At the r²SCAN level, Bi4SrBaS12 (C2/m) shows an alloy formation enthalpy from the P-31m parent compounds BaBi2S6 and SrBi2S6 of 3.316 meV atom⁻¹.